Calculated properties

Q: What does HSE06-D3(BJ)//r2SCAN+rVV10 give for the etch step (*O)SiF3 + CH3F(g) → *OCH3 + SiF4(g) (CH3F breaking the last Si-O back bond; once the site has reacted with 1 HF) on α-quartz SiO2(0001) slab terminated with 9.7 fluorine atoms per nm² (1.44 nm² cell) (remark: one edge is a state of the slab's back)?
A: The calculated pre-reaction bandgap of the thin slab with surface states is 7.74 eV, the slab valence band maximum (VBM) including surface states, relative to vacuum, before reaction is -10.19 eV and the vacuum-referenced lowest unoccupied eigenvalue of the slab prior to the step is -2.46 eV.